Crystal	Space group	Case	Theory	Remark	E_f [eV]
VW2NbS8	Pmm2	neutral S vacancy (site 4 of 4), 24-atom cell, from the pure elements	PET-OMat-S (machine-learned potential)	doubtful: it includes the strain energy of another functional's geometry	1.6
TaWMo2Se8	Pmm2, no. 25	neutral tungsten-on-molybdenum antisite defect (WMo) (site 2 of 2), 24-atom cell, μ_i = μ_i(pure element)	PBE+D3(BJ)	-	0.4
AlBN2	R3m, no. 160	neutral aluminum-on-boron antisite defect (AlB), 28-atom cell, μ_i = μ_i(pure element)	DFT-PBEsol	-	-1.2
HgZn5Se6	Pm, no. 6	neutral selenium monovacancy (VSe) (site 2 of 6), 24-atom cell, μ_i = μ_i(pure element)	DFT-PBEsol	-	3.6
MgAg2	Cmcm, no. 63	neutral silver monovacancy (VAg), in the magnesium-rich limit, using a cell of 36 atoms	DFT (LDA)	doubtful: it includes the strain energy of another functional's geometry	0.7
Ti4TeS3	P-6m2, no. 187	neutral carbon interstitial (C(i)), 32-atom cell, μ_i = μ_i(pure element)	PET-OMat-S (machine-learned potential)	-	2.2
θ-CuGa2	P4/mmm	neutral Cu-on-Ga antisite, 24-atom cell, Cu-rich	MACE-MPA-0 (machine-learned potential)	-	0.1
GaAl7N8	Cm, no. 8	neutral nitrogen monovacancy (VN) (site 8 of 8), 32-atom cell, μ_i = μ_i(pure element)	MACE-MPA-0 (machine-learned potential)	-	5.3
magnesium germanium nitride	P3m1, no. 156	neutral magnesium monovacancy (VMg), 36-atom cell, μ_i = μ_i(pure element)	DFT-PBEsol	-	6.2
niobium phosphide	I4_1md, no. 109	neutral niobium monovacancy (VNb), in the phosphorus-rich limit, using a cell of 36 atoms	PET-MAD-S 1.6+D3(BJ) (machine-learned potential)	-	1.2
Ta3NbS8	C2/m, no. 12	neutral sulfur monovacancy (VS) (site 1 of 4), 24-atom cell, μ_i = μ_i(pure element)	optB88-vdW	doubtful: it includes the strain energy of another functional's geometry	3.3
W2MoVS8	Pmm2, no. 25	neutral sulfur-on-tungsten antisite defect (S(W)) (site 1 of 2), 24-atom cell, μ_i = μ_i(pure element)	DFT (LDA)	doubtful: it includes the strain energy of another functional's geometry	5.4
Hf3ZrSe8	P-3m1, no. 164	neutral hafnium monovacancy (VHf) (site 1 of 2), 36-atom cell, μ_i = μ_i(pure element)	PET-OMat-S+D3(BJ) (machine-learned potential)	-	7.1
silver gallium oxide	P3m1, no. 156	neutral gallium-on-silver antisite defect (GaAg), 36-atom cell, μ_i = μ_i(pure element)	DFT-r2SCAN	-	-2.9
GeSi2N4	P2_1/m, no. 11	neutral nitrogen self-interstitial (N(i)), 28-atom cell, μ_i = μ_i(pure element)	DFT-PBEsol	-	4.8
TaWSSe3	P3m1, no. 156	neutral selenium self-interstitial (Se(i)), 24-atom cell, μ_i = μ_i(pure element)	DFT (LDA)	doubtful: it includes the strain energy of another functional's geometry	2.7
HfTiSi4	Amm2, no. 38	neutral silicon-on-hafnium antisite defect (SiHf), 30-atom cell, μ_i = μ_i(pure element)	PET-OMAD-S (machine-learned potential)	-	3.8
TaNbC2	R-3m, no. 166	neutral carbon monovacancy (VC), 28-atom cell, μ_i = μ_i(pure element)	SevenNet-0 (machine-learned potential)	-	0.5
cubic BaPtAs	-	neutral arsenic-on-platinum antisite defect (AsPt), 24-atom cell, μ_i = μ_i(pure element)	PET-MAD-S 1.6 (machine-learned potential)	-	1.0
HfRu	Cmmm	neutral H interstitial, under -2% of biaxial strain in the (110) plane, 32-atom cell, Ru-rich	MACE-MPA-0 (machine-learned potential)	-	0.2
YIn3N4	Pm-3m, no. 221	neutral yttrium monovacancy (VY), 32-atom cell, μ_i = μ_i(pure element)	DFT (LDA)	doubtful: it includes the strain energy of another functional's geometry	10.1
WSeTe	-	neutral tungsten monovacancy (VW) in a sheet, 36-atom cell, μ_i = μ_i(pure element)	DFT-r2SCAN	-	4.1
ZrTiN2	P-6m2, no. 187	neutral oxygen interstitial (O(i)), 36-atom cell, μ_i = μ_i(pure element)	MACE-MPA-0 (machine-learned potential)	-	0.1
WNi	P4/mmm, no. 123	neutral nickel monovacancy (VNi), in the tungsten-rich limit, using a cell of 32 atoms	DFT-PBEsol	-	2.5